Computed values

## ordered Sn0.25Ge0.5Si0.25 (space group I-42d)
r²SCAN with spin–orbit coupling results
remark: The undoped crystal's own electrons and holes change the coefficient by 10 μV/K or more up to 10¹⁸ per cm³ at 600 K and up to 10¹⁹ at 900 K, and the second set's often at heavier doping and lower temperature too. Those values, of which some even have their sign reversed, hang on the gap, and on giving electrons and holes the same relaxation time. r2SCAN usually makes a gap too narrow. HSE06 gives these bands a gap of 0.92 eV
undoped Seebeck coefficient at 300 K: -366 μV/K
undoped Seebeck coefficient at 600 K: -212 μV/K
undoped Seebeck coefficient at 900 K: -153 μV/K